Calculated properties

According to GGA-PBEsol, MgAg2ZrSe4 (space group I-42m, No. 121) (remark: doubtful) has an orientationally averaged effective hole mass (harmonic average) of 2.281 m₀.